Calculated properties

r²SCAN run on diamond-cubic Ge in Fd-3m, S on Ge's site next to Sn on Ge's site, at the measured lattice, charge +2 finished: average Bader charge of 5 Ge atoms 5.1 Å from the defect center = 0.01 e